r²SCAN on r²SCAN+rVV10 geometries gives the reaction Si-O + HF → Si-F + H-O of one molecule with one Si-O bond in a-CaMgSi<sub>2</sub>O<sub>6</sub> (one reaction site chosen for a low transition state: 1.62 Å bond, attacked Si 4-fold coordinated by O, leaving O linked to 1 Si and 2 Mg, making angles of 110° and 120° with the bond) (remark: not checked against measurements; a learned potential made the glass; other bonds change too; the search is unsure in glasses with a metal) an insertion energy of the intact molecule from the gas phase to a site beside the bond in the empty glass of -0.39 eV.
HSE06 on r²SCAN geometries gives an H atom (neighbours Ga at 1.54 Å (which has 3 O); nearest O at 2.80 and 2.87 Å) at interstitial H (charge -1; as H on metal; nearest metals Ga at 1.5 Å, Ga at 3.3 Å, Zn at 3.3 Å, Ga at 3.3 Å and Ga at 3.4 Å) in gallium zinc oxide (amorphous, 2 Ga per 1 Zn) (remark: such values missed their lab check, which had only other elements; a learned potential made the glass; usually not the lowest form at this charge; includes a lasting rearrangement of the glass) an electric quadrupole coupling constant C_Q of the ²H nucleus of 0.079 MHz and a quadrupolar asymmetry parameter η<sub>Q</sub> of 0.03.
r²SCAN+rVV10 predicts that the GaAs(110)-supported Mn_3 cluster (bare support) (remark: this method missed its lab check; reactions weren't searched for, so a lower one may exist) has a ΔE (surface-bond-breaking vs lowest-energy intact configuration) of -0.63 eV.
HSE06 gives Ni<sub>C</sub> in cubic diamond (C) (charge -1, spin 3/2, about Td symmetry, nucleus: C with 4 C at 1.52 to 1.54 Å, 5.05 Å from the atom with the most spin, mean of 12 alike) a principal ¹³C hyperfine coupling constant of smallest magnitude of 0.79 MHz, a principal ¹³C hyperfine coupling constant of intermediate magnitude of 0.89 MHz, a largest-magnitude principal value of the ¹³C hyperfine tensor of 1.71 MHz and a core-polarization contribution to the ¹³C isotropic hyperfine coupling constant of -0.17 MHz.
r2SCAN gives Ag<sub>Al</sub> in YAl<sub>3</sub>N<sub>4</sub> (yttrium aluminum nitride) [#8] (alloy with ordered site occupancy, 2a crystallographic site with 4 adjacent nitrogen atoms, 1.96 Å away on average) (remark: the spin is unsure) a number of unpaired spins in charge state +4 of 0.0, a number of unpaired spins in charge state +3 of 1, a number of unpaired spins in charge state 0 of 2, a number of unpaired spins in charge state -1 of 1, a number of unpaired spins in charge state -2 of 0.0 and an on-site magnetic moment of Ag in the +3 charge state, integrated over the PAW sphere of 0.01 μB.
r²SCAN+rVV10 predicts that an N atom (in H3N2; bonded to H and N, and to Zn of the surface) of the adsorbed product of the step N2H4 → NHNH2* + H* (N2H4 dissociates at a bond to H) on bare wurtzite ZnO(10-10) surface (surface concentration Γ = 0.75 nm⁻²) (remark: the product may have lower forms) has a N-H bond distance of 1.02 Å, a N–N bond length of 1.47 Å, a N–Zn(surf) bond length of 1.92 Å and a height z (z = 0 at the top heavy atom of the adsorbate-free surface) of 1.8 Å.
PBEsol predicts that a 4-atom Nb cluster on monolayer MoTe2 (unreacted with the surface) (remark: the same calculation in r2SCAN+rVV10 missed its lab check) has an energy change on going from the flat-lying to the heaped or upright form of -0.58 eV.
PBEsol ΔSCF on r²SCAN+rVV10 geometries gives an N atom (bonded to H and 2 Si, and to La of the surface) of intact adsorbed SiMe3(NHSiMe3) on unfunctionalized (0001) face of hexagonal La<sub>2</sub>O<sub>3</sub> (surface concentration Γ = 0.83 nm⁻²) (remark: its lab check passed, but had no case like this; a little less sure, as it converged slowly) a BE(N 1s) relative to E<sub>vac</sub> of the surface prior to adsorption (single-line experimental calibration) of 402.73 eV.
r²SCAN + Landauer transport gives B at the Σ7 (111) twist grain boundary of fcc Cu (interstitial solute, 0.86×10¹⁴ atoms/cm²) (remark: this method missed its lab check on pure metals' clean boundaries; the solute changed the boundary's structure; may not be converged) an added area-specific resistance vs. the undoped boundary of 0.032 fΩ m², a RA of 0.136 fΩ m², an average reflection probability R of 13.2 % and an area-normalised Landauer conductance, G/A of 0.9691 ×10¹⁵ S/m².
r²SCAN on HSE06 geometries predicts that the (Sr<sub>Hf</sub>–Sr<sub>Hf</sub>) defect complex in HfO<sub>2</sub> (hafnium oxide) [#29] (charge 0, spin 1, about C1 symmetry, nucleus: O with 2 Hf at 2.02 to 2.07 Å, 1 O at 2.23 Å and 1 Sr at 2.57 Å, 3.14 Å from the atom with the most spin) (remark: the electron may be partly the host's own) has a ¹⁷O quadrupolar coupling constant C<sub>Q</sub> of -7.96 MHz and a net spin within the atom's Voronoi cell of 0.485 electrons.
r²SCAN with a full core hole predicts that the O atom (of those within 4 Å) whose 1s level changes most at an O vacancy (charge +2) in indium zinc oxide (amorphous, 5 In per 1 Zn) (remark: such values missed their lab check; a learned potential made the glass; some sites aren't minima in HSE06; some sites include a lasting rearrangement of the glass) has a photon energy at which the O K-edge cross-section first reaches 0.25 Mb, averaged over the 8 sites bonded to 3 In and 1 Zn (1 eV broadening, calibrated to the measured ZnO peak) of 531.35 eV, an arithmetic mean of the oxygen K-edge onsets of the 13 sites whose bonding environment is 4 In (defined at 0.25 Mb, 1 eV spectral broadening, energy axis calibrated with the measured ZnO peak) of 531.34 eV, a site-averaged O K-edge XANES centroid (34 sites, range 528–548 eV, broadening 1 eV, aligned to the experimental ZnO peak) of 538.18 eV, a centroid energy E<sub>c</sub> of the O K-edge X-ray absorption spectrum (integration window 528–548 eV, 1 eV broadening, measured ZnO peak as energy calibrant, smallest value for 34 sites) of 537.60 eV, a max E<sub>centroid</sub> across 34 sites for O K-edge XAS (528–548 eV, 1 eV broadening, calibrated on the measured ZnO peak) of 538.72 eV and an O K-edge centroid scatter (1σ, 34 sites) of 0.25 eV.
optB88-vdW//rev-vdW-DF2 gives the reaction TiCpCl3* → TiCl3* + (Cp)* on Al-terminated γ-TiAl(110) precovered with 7.3 CH3 per nm² (lateral cell area: 1.37 nm²) (remark: the same calculation in rev-vdW-DF2 missed its lab check on clean surfaces' barriers; the saddle has no imaginary mode on a rigid slab; the surface itself rearranges; the program warned about an electronic state; counts from the reactant's rearranged layer; a lower path may have been missed; DFT didn't follow the whole path) an E<sub>a</sub>,app (from the gas-phase reactant) of 0.59 eV.
PBEsol on HSE06 geometries predicts that the (Sn<sub>Ga</sub>–F<sub>i</sub>) defect complex in wurtzite GaN [#186] (charge +1, spin 1/2, about C1 symmetry, nucleus: N with 4 Ga at 1.93 to 1.96 Å, 2.74 Å from the atom with the most spin) has a ¹⁴N Fermi contact hyperfine constant of 12.6 MHz, an axial part b of the ¹⁴N hyperfine interaction (A∥ = a<sub>iso</sub> + 2b) of 5.29 MHz, an e²Qq/h (¹⁴N) of 0.18 MHz and a net spin within the atom's Voronoi cell of 0.102 electrons.
r2SCAN gives AlP (F-43m) with Se on 1.56% of the P sites (3.8×10²⁰ cm⁻³) (periodic array of neutral dopants, at the undoped r2SCAN lattice, no spin-orbit coupling) (remark: not checked against measurements) a computed band gap E<sub>g</sub> of the undoped host of 1.933 eV.
r2SCAN gives a Zn atom (bonded to 4 O; to 3 O without the defect; 2.53 Å from the defect) at interstitial H (charge -1; as a hydroxyl; nearest metals Zn at 2.4 Å, Zn at 2.5 Å, Zn at 2.5 Å, Zn at 2.6 Å and Ga at 2.8 Å) in gallium zinc oxide (amorphous, 1 Ga per 5 Zn) (remark: such values missed their lab check; a learned potential made the glass; metals trap two of the electrons, and in HSE06 such forms are almost never as stable as charge +1; includes a lasting rearrangement of the glass) a C_Q (e²qQ/h) of ⁶⁷Zn of 24.9 MHz and a quadrupolar asymmetry parameter η<sub>Q</sub> of 0.53.
r²SCAN+rVV10 predicts that a H adatom on Ir(100) (remark: this method missed its lab check on barriers) has a hopping barrier along the easiest diffusion direction of 0.123 eV.